First-principles data

crystal	space group	case	functional	remark	result	expt.
CaTi2SnO6	Fm-3m	-	SevenNet-l3i5 (machine-learned potential)	-	volume 12.0 Å³/atom	-
Zr2Nb3C2N3	R3m	-1% biaxial strain in the (11-20) plane	PET-OMat-S (machine-learned potential)	-	energy relative to the unstrained cell 3.461 meV/atom; mean in-plane stress, positive in tension -4.810 GPa	-
aluminum nitride	-	two-dimensional crystal	rSCAN	doubtful; without LO-TO splitting	highest zone-center phonon frequency 892 cm-1	-
In6PAs2Sb3	Cm	-1% (100) biaxial strain	optB88-vdW	-	computed band gap 0.00 eV	-
CdSnSi2O7	C2	-	PBE0@PBE	-	computed smallest direct gap 5.315 eV	-
PdPt3Ge2Si2	Pm	-1.2% (001) biaxial strain	MACE-MPA-0 (machine-learned potential)	-	energy relative to the unstrained cell 2.902 meV/atom; mean in-plane stress, positive in tension -2.474 GPa	-
Tm6CoSi2S14	P3	-	PBE	-	formation energy -1.82 eV/atom	-
NaS	F-43m	-	revPBE	doubtful: it includes the strain energy of another functional's geometry	formation energy -0.09 eV/atom	Na2S2 (P-62m): formation enthalpy -94.9 kcal/mol (298 K)
Nb3W4Mo	Cmm2	+2% biaxial strain in the (001) plane, other dimensions held	LAK	-	density of states within about 0.2 eV of the Fermi level 0.645 states/eV per atom	-
CdGeAs4C2	P-6m2	-	PBE	doubtful: it includes the strain energy of another functional's geometry	formation energy 0.87 eV/atom	-
lithium osmate	R-3c	-	r2SCAN+D3(BJ)	-	computed band gap 0.00 eV	-
zinc-blende hafnium carbide	-	-	LDA	-	volume 15.2 Å³/atom	-
GeSi11	C2	[100], [010] shear strain component = +0.75%	Tersoff (force field)	-	energy relative to the unstrained cell 0.247 meV/atom; shear stress 0.510 GPa	-
tin dioxide	P42/mnm	at the lattice parameters of TiO2	PBEsol	without LO-TO splitting	highest zone-center phonon frequency 946 cm-1	unstrained SnO2 (rutile, P42/mnm): highest zone-centre phonon 777 cm⁻¹ (single crystal, B2g mode)
Al2WMo	C2/m	(001) in-plane biaxial strain of +2%, no out-of-plane cell relaxation	r2SCAN	-	computed band gap 0.00 eV	-
PbHgSSe	P4/mmm	-	PBEsol	-	density of states within about 0.2 eV of the Fermi level 0.234 states/eV per atom; mean Fermi velocity 7.245 10⁵ m/s; shear modulus (Hill average) 23.25 GPa; Young's modulus (Hill average) 61.94 GPa; elastic constant C11 83.83 GPa; elastic constant C12 53.43 GPa	-
SnSi2	P6/mmm	-	revPBE	doubtful: it includes the strain energy of another functional's geometry	energy relative to the P3m1 structure 319.4 meV/atom	-
SnSSe	P63mc	+1.5% (0001) biaxial strain	PBE+D3(BJ)	-	energy relative to the unstrained cell 4.253 meV/atom; mean in-plane stress, positive in tension 1.854 GPa	-
TaMnGe4	C2/m	-	PBEsol	-	shortest distance from Mn to its first shell of neighbours 2.594 Å; longest distance from Mn to its first shell of neighbours 2.836 Å	-
MnFeNi6	P4/mmm	-	PBEsol	-	formation energy -0.09 eV/atom	-
TaCrMo4N6	P3m1	-	PBE	-	volume 10.0 Å³/atom	-
Cd3MnO4	Pm-3m	uniaxial [001] strain of -1.5%	PBEsol	-	density of states within about 0.4 eV of the Fermi level 0.071 states/eV per atom; largest spin moment on one atom 4.392 μB; energy relative to the unstrained cell 1.132 meV/atom; uniaxial stress, positive in tension -2.040 GPa	-
θ-alumina	-	+2% (001) biaxial strain	PBEsol	-	lowest optical phonon at the zone centre (negative if imaginary) 186.7 cm⁻¹	-
cesium dichloroiodide	R-3m	-	GW (G₀W₀@LDA)	-	computed band gap 4.04 eV	-